First-principles data

Ba2AuN2 (C2/c), (010) surface, 6.4 Å film; r²SCAN; ⟨d_NN⟩: 2.213 angstrom; distance between the top and bottom atomic planes of the slab: 4.965 angstrom; shortest interatomic distance d_min: 1.231 angstrom
indium gallium antimonide (In5GaSb6) (Pmm2), tellurium substituting for antimony (Te_{Sb}) (site 3 of 4), 1 out of 12; r²SCAN; theoretical gap between the highest occupied and lowest unoccupied levels: 0.000 eV
La-Ni-Bi compound LaNiBi (P63/mmc); GGA-PBEsol; mean density of states in a window of roughly ±0.4 eV centred on E_F: 0.554 states/eV per atom
Ru-Co compound Ru2Co3, (001)-oriented slab, t_film ≈ 13 Å, surface ∥ parent {110}_cubic; vdW-DF-C09; net spin moment: 0.69 μB per atom
CuBaSi2P3 (P21/m), aluminum substituting for silicon (Al_{Si}), 1 out of 8; r²SCAN; length of lattice vector a: 4.583 angstrom; unit-cell edge length b: 10.23 angstrom; lattice constant c: 6.928 angstrom; doped-site bond distance d_avg, averaged over the 4 nearest neighbours: 2.393 angstrom; ΔV/V (per-atom volumes): 0.325 %
Mg-W-Pt compound MgWPt2 (P4/mmm), neutral platinum-on-magnesium antisite (Pt_{Mg}), 32-atom host supercell, chemical potentials taken from the elemental phases; HSE (remark: doubtful: it includes the strain energy of another functional's geometry); ΔE_f: 0.00 eV
Y-Zn-Ga compound Y4Zn3Ga (R-3m); r²SCAN; enthalpy of formation: -0.49 eV per atom
D022 NbPd3 (I4/mmm), Pt substituting for Pd (site 1 of 2), 1 in 27; r2SCAN+D3(BJ)-ATM; mean density of states in a window of roughly ±0.4 eV centred on E_F: 0.472 states/eV per atom